First-principles data

Formula; Symmetry; Theory; Average high-frequency dielectric constant; Static refractive index n(0) averaged over directions
Br6InRbSn; No. 149; r2SCAN meta-GGA; 3.302; 1.817